Simulation summary

orthorhombic Hf<sub>8</sub>Sn<sub>7</sub>O<sub>32</sub>N in Fmmm, (010) face; r²SCAN (remark: perhaps lowered by a distortion); γ<sub>surf</sub> 0.73 J/m²
trigonal CaZn<sub>2</sub>Sb<sub>2</sub> in P-3m1, (10-11) face; r²SCAN+rVV10; γ<sub>surf</sub> 0.48 J/m²
triclinic SrCa<sub>7</sub>Zn<sub>24</sub>O<sub>32</sub> in P1, (-111) face; r²SCAN; γ<sub>surf</sub> 0.80 J/m²
monoclinic Na<sub>3</sub>WN<sub>3</sub> in Cc, (11-1) face; r²SCAN; γ<sub>surf</sub> 0.83 J/m²
tetragonal CsCdBi in P4/nmm, (001) face; RPBE; γ<sub>surf</sub> 0.03 J/m²
rhombohedral Mg<sub>3</sub>IrO<sub>6</sub> in R-3, (01-12) face; r²SCAN; γ<sub>surf</sub> 1.24 J/m²
tetragonal NaCaYCdF<sub>8</sub> in I-4m2, (110) face; r²SCAN; γ<sub>surf</sub> 0.62 J/m²
tetragonal LiAlCl<sub>4</sub> in P-42c, (112) face; r²SCAN; γ<sub>surf</sub> 0.13 J/m²
hexagonal Ti<sub>4</sub>AlCO<sub>2</sub> in P6<sub>3</sub>/mmc, (10-11) face; r²SCAN; γ<sub>surf</sub> 1.88 J/m²
orthorhombic TaNb<sub>2</sub>Pd in Cmmm, (010) face; r²SCAN; γ<sub>surf</sub> 2.28 J/m²
orthorhombic BaCu<sub>2</sub>SnSe<sub>4</sub> in Ama2, (211) face; r²SCAN (remark: may be polar); γ<sub>surf</sub> 0.45 J/m²
beta-Sn, (101) face; r²SCAN+rVV10; γ<sub>surf</sub> 0.64 J/m²; vs expt.: Sn (I41/amd): mean surface energy = 0.685 J/m² (in Sn vapour, wire stretching)
rhombohedral MgFe<sub>2</sub>Ti<sub>2</sub>Sn(PO<sub>4</sub>)<sub>6</sub> in R3, (11-26) face; r²SCAN+U (remark: perhaps lowered by a distortion); γ<sub>surf</sub> 0.61 J/m²
tetragonal ScCu<sub>2</sub> in I4/mmm, (110) face; r²SCAN; γ<sub>surf</sub> 1.41 J/m²
rhombohedral Mg<sub>4</sub>Ag<sub>3</sub>Sn in R-3m, (01-15) face; r²SCAN; γ<sub>surf</sub> 0.77 J/m²
Ca2GaSnN in P21/m, (100) surface; r²SCAN; γ<sub>surf</sub> 0.76 J/m²
tetragonal Zn<sub>7</sub>AlSn<sub>8</sub>As<sub>16</sub> in I-4, (101) face; r²SCAN; γ<sub>surf</sub> 0.57 J/m²
AgAlSnSe4 in I-4, (211) surface; r²SCAN+rVV10; γ<sub>surf</sub> 0.59 J/m²
monoclinic Rh<sub>2</sub>SnAs in P2<sub>1</sub>/c, (111) face; r²SCAN; γ<sub>surf</sub> 1.35 J/m²
orthorhombic ThSnGe in Cmcm, (021) face; r²SCAN+rVV10; γ<sub>surf</sub> 1.07 J/m²
orthorhombic Gd<sub>2</sub>AgIn<sub>3</sub> in Pmm2, (102) face; r²SCAN; γ<sub>surf</sub> 0.92 J/m²
tetragonal Lu<sub>2</sub>PtN<sub>2</sub> in I4/mmm, (110) face; r²SCAN; γ<sub>surf</sub> 1.27 J/m²
Nb4GaB in Cmcm, (111) surface; r²SCAN; γ<sub>surf</sub> 2.28 J/m²
tetragonal Hf<sub>2</sub>TiSi<sub>2</sub> in P4/mbm, (100) face; r²SCAN; γ<sub>surf</sub> 2.24 J/m²